gaseous ZnH, name: zinc monohydride by binary-encounter-Bethe (BEB) theory on Hartree-Fock orbitals with an ωB97M-V threshold (remark: not checked against measurements) -> total cross section for ionization by electron impact at 8 eV 0.0255 Å², total cross section for ionization by electron impact at 10 eV 0.402 Å², total cross section for ionization by electron impact at 12 eV 0.803 Å², total cross section for ionization by electron impact at 15 eV 1.49 Å², total cross section for ionization by electron impact at 20 eV 2.32 Å², total cross section for ionization by electron impact at 30 eV 3.27 Å²
gaseous NbO(OH), name: hydroxooxoniobium by binary-encounter-Bethe (BEB) theory on Hartree-Fock orbitals with an ωB97M-V threshold (remark: not checked against measurements; Hartree-Fock's electronic state may differ from DFT's) -> total cross section for ionization by electron impact at 8 eV 0.0910 Å², total cross section for ionization by electron impact at 10 eV 0.430 Å², total cross section for ionization by electron impact at 12 eV 0.822 Å², total cross section for ionization by electron impact at 15 eV 1.60 Å², total cross section for ionization by electron impact at 20 eV 3.25 Å², total cross section for ionization by electron impact at 30 eV 5.44 Å²
gaseous GaMe2(NC4H8), name: dimethyl(pyrrolidino)gallium by binary-encounter-Bethe (BEB) theory on Hartree-Fock orbitals with an ωB97M-V threshold (remark: not checked against measurements) -> total cross section for ionization by electron impact at 8 eV 0.0401 Å², total cross section for ionization by electron impact at 10 eV 0.449 Å², total cross section for ionization by electron impact at 12 eV 1.04 Å², total cross section for ionization by electron impact at 15 eV 2.83 Å², total cross section for ionization by electron impact at 20 eV 7.44 Å², total cross section for ionization by electron impact at 30 eV 14.1 Å²
gaseous Co(CO)(NO)(OH2), name: aqua(carbonyl)(nitrosyl)cobalt by binary-encounter-Bethe (BEB) theory on Hartree-Fock orbitals with an ωB97M-V threshold (remark: not checked against measurements; its ionization threshold is unsure; Hartree-Fock's electronic state may differ from DFT's; spin-contaminated) -> total cross section for ionization by electron impact at 8 eV 0.0977 Å², total cross section for ionization by electron impact at 10 eV 0.382 Å², total cross section for ionization by electron impact at 12 eV 0.726 Å², total cross section for ionization by electron impact at 15 eV 1.42 Å², total cross section for ionization by electron impact at 20 eV 2.88 Å², total cross section for ionization by electron impact at 30 eV 5.96 Å²
gaseous Ru(PH3), name: (phosphine)ruthenium by binary-encounter-Bethe (BEB) theory on Hartree-Fock orbitals with an ωB97M-V threshold (remark: not checked against measurements; Hartree-Fock's electronic state may differ from DFT's; a species has a lower, rearranged form) -> total cross section for ionization by electron impact at 8 eV 0.545 Å², total cross section for ionization by electron impact at 10 eV 1.23 Å², total cross section for ionization by electron impact at 12 eV 2.06 Å², total cross section for ionization by electron impact at 15 eV 3.35 Å², total cross section for ionization by electron impact at 20 eV 5.64 Å², total cross section for ionization by electron impact at 30 eV 8.38 Å²
gaseous Zn(Me-amd)2, name: bis(N,N'-dimethylacetamidinato)zinc by binary-encounter-Bethe (BEB) theory on Hartree-Fock orbitals with an ωB97M-V threshold (remark: not checked against measurements) -> total cross section for ionization by electron impact at 8 eV 0.381 Å², total cross section for ionization by electron impact at 10 eV 1.31 Å², total cross section for ionization by electron impact at 12 eV 2.38 Å², total cross section for ionization by electron impact at 15 eV 4.81 Å², total cross section for ionization by electron impact at 20 eV 10.9 Å², total cross section for ionization by electron impact at 30 eV 20.5 Å²
gaseous RuMe3, name: trimethylruthenium by binary-encounter-Bethe (BEB) theory on Hartree-Fock orbitals with an ωB97M-V threshold (remark: not checked against measurements; Hartree-Fock's electronic state may differ from DFT's) -> total cross section for ionization by electron impact at 8 eV 0.0583 Å², total cross section for ionization by electron impact at 10 eV 0.327 Å², total cross section for ionization by electron impact at 12 eV 0.945 Å², total cross section for ionization by electron impact at 15 eV 2.52 Å², total cross section for ionization by electron impact at 20 eV 6.06 Å², total cross section for ionization by electron impact at 30 eV 10.7 Å²
gaseous Hf(OtBu)2, name: bis(tert-butoxo)hafnium by binary-encounter-Bethe (BEB) theory on Hartree-Fock orbitals with an ωB97M-V threshold (remark: not checked against measurements; Hartree-Fock's electronic state may differ from DFT's) -> total cross section for ionization by electron impact at 8 eV 0.929 Å², total cross section for ionization by electron impact at 10 eV 1.99 Å², total cross section for ionization by electron impact at 12 eV 2.83 Å², total cross section for ionization by electron impact at 15 eV 4.99 Å², total cross section for ionization by electron impact at 20 eV 10.8 Å², total cross section for ionization by electron impact at 30 eV 19.5 Å²
gaseous IrCp(cod), name: (1,5-cyclooctadiene)(cyclopentadienyl)iridium by binary-encounter-Bethe (BEB) theory on Hartree-Fock orbitals with an ωB97M-V threshold (remark: not checked against measurements; Hartree-Fock's electronic state may differ from DFT's) -> total cross section for ionization by electron impact at 8 eV 0.211 Å², total cross section for ionization by electron impact at 10 eV 0.953 Å², total cross section for ionization by electron impact at 12 eV 2.74 Å², total cross section for ionization by electron impact at 15 eV 6.44 Å², total cross section for ionization by electron impact at 20 eV 13.9 Å², total cross section for ionization by electron impact at 30 eV 25.1 Å²
gaseous Ti(OiPr)3, name: triisopropoxotitanium by binary-encounter-Bethe (BEB) theory on Hartree-Fock orbitals with an ωB97M-V threshold (remark: not checked against measurements; Hartree-Fock's electronic state may differ from DFT's) -> total cross section for ionization by electron impact at 8 eV 0.0896 Å², total cross section for ionization by electron impact at 10 eV 0.242 Å², total cross section for ionization by electron impact at 12 eV 0.568 Å², total cross section for ionization by electron impact at 15 eV 2.65 Å², total cross section for ionization by electron impact at 20 eV 9.06 Å², total cross section for ionization by electron impact at 30 eV 19.2 Å²
gaseous Si(NiPr2), name: (diisopropylamido)silicon by binary-encounter-Bethe (BEB) theory on Hartree-Fock orbitals with an ωB97M-V threshold (remark: not checked against measurements) -> total cross section for ionization by electron impact at 8 eV 0.707 Å², total cross section for ionization by electron impact at 10 eV 1.33 Å², total cross section for ionization by electron impact at 12 eV 2.26 Å², total cross section for ionization by electron impact at 15 eV 4.07 Å², total cross section for ionization by electron impact at 20 eV 8.64 Å², total cross section for ionization by electron impact at 30 eV 15.3 Å²
gaseous BiMe2, name: dimethylbismuth by binary-encounter-Bethe (BEB) theory on Hartree-Fock orbitals with an ωB97M-V threshold (remark: not checked against measurements) -> total cross section for ionization by electron impact at 8 eV 0.215 Å², total cross section for ionization by electron impact at 10 eV 0.878 Å², total cross section for ionization by electron impact at 12 eV 1.92 Å², total cross section for ionization by electron impact at 15 eV 3.32 Å², total cross section for ionization by electron impact at 20 eV 5.93 Å², total cross section for ionization by electron impact at 30 eV 9.19 Å²